When the gas-phase dissociative electron attachment e⁻ + SiHFI2 → SiHI2 + F⁻ is calculated with r2SCAN-D4//ωB97X-D3(BJ) (remark: not checked against measurements), the thermochemical threshold Eth(0 K) is 2.85 eV.
We ran CCSD(T)//ωB97X-D3(BJ) on the gas-phase dissociative electron attachment e⁻ + BMe2(NMe2) → BMe(NMe2) + CH3⁻ (remark: not checked against measurements) and found that its thermochemical threshold Eth(0 K) is 4.27 eV.
We ran PBE0-D3(BJ)//ωB97X-D3(BJ) on the gas-phase dissociative ionization e⁻ + YCl2(OMe) → YCl(OMe) + Cl⁺ + 2 e⁻ (remark: not checked against measurements) and found that its thermochemical threshold Eth(0 K) is 18.19 eV.
When dissociative electron attachment to gas-phase CHF₂ yielding CF₂⁻ + H is calculated with r2SCAN-D4//ωB97X-D3(BJ) (remark: not checked against measurements), the thermochemical threshold Eth(0 K) is 2.53 eV.
We ran r2SCAN-D4//ωB97X-D3(BJ) on the gas-phase dissociative ionization e⁻ + Ti(iPr)Cl3 → TiCl3⁺ + iPr + 2 e⁻ (remark: not checked against measurements) and found that its thermochemical threshold Eth(0 K) is 10.71 eV.
We ran ωB97M-V//ωB97X-D3(BJ) on the gas-phase dissociative electron attachment e⁻ + Hf(MeCp)(NMe2)3 → Hf(MeCp)(NMe2)2 + NMe2⁻ (remark: not checked against measurements) and found that its thermochemical threshold Eth(0 K) is 3.46 eV.
We ran CCSD(T)//ωB97X-D3(BJ) on the gas-phase dissociative electron attachment e⁻ + FeH(CO) → FeH⁻ + CO (remark: not checked against measurements) and found that its thermochemical threshold Eth(0 K) is 0.61 eV.
We ran ωB97M-V//ωB97X-D3(BJ) on the H⁻ + PH(SiH₃)⁺ (rearranged) ion-pair channel of gas-phase PH₂(SiH₃) under electron impact (remark: not checked against measurements) and found that its thermochemical threshold Eth(0 K) is 10.35 eV.
When the gas-phase EI fragmentation pathway NbF₄(NCO) + e⁻ → NbF₃(NCO) + F⁺ + 2e⁻ is calculated with r2SCAN-D4//ωB97X-D3(BJ) (remark: not checked against measurements), the thermochemical threshold Eth(0 K) is 22.93 eV.
When the gas-phase dissociative electron attachment e⁻ + Sn(hmds) → Sn⁻ + hmds (hmds: bis(trimethylsilyl)amido) is calculated with ωB97M-V//ωB97X-D3(BJ) (remark: not checked against measurements), the thermochemical threshold Eth(0 K) is 2.10 eV.
We ran ωB97M-V//ωB97X-D3(BJ) on the dissociation of an isolated SiH₂BrI molecule into SiH₂I and Br⁻ upon capture of a free electron (remark: not checked against measurements) and found that its thermochemical threshold Eth(0 K) is 0.61 eV.
We ran B2GP-PLYP-D3(BJ)//ωB97X-D3(BJ) on the polar dissociation of an isolated TiCl₃(OH) molecule to TiCl₂(OH)⁺ and Cl⁻ by electron impact (remark: not checked against measurements) and found that its thermochemical threshold Eth(0 K) is 8.87 eV.
When gas-phase NbF₄⁺ production via e⁻ + Nb(SiH₃)F₄ → NbF₄⁺ + SiH₃ + 2e⁻ is calculated with PBE0-D3(BJ)//ωB97X-D3(BJ) (remark: not checked against measurements), the thermochemical threshold Eth(0 K) is 9.92 eV.
When the dissociation of an isolated B(SiH₃)Cl₂ molecule into B(SiH₃)Cl and Cl⁻ upon capture of a free electron is calculated with ωB97M-V//ωB97X-D3(BJ) (remark: not checked against measurements), the thermochemical threshold Eth(0 K) is 1.54 eV.
We ran B2GP-PLYP-D3(BJ)//ωB97X-D3(BJ) on the gas-phase dissociative electron attachment e⁻ + Si(CH2tBu)Cl3 → SiCl3 + CH2tBu⁻ (remark: not checked against measurements) and found that its thermochemical threshold Eth(0 K) is 3.78 eV.
When the gas-phase dissociative ionization e⁻ + CoCl2(AsH3) → CoCl(AsH3) + Cl⁺ + 2 e⁻ is calculated with r2SCAN-D4//ωB97X-D3(BJ) (remark: not checked against measurements), the thermochemical threshold Eth(0 K) is 16.59 eV.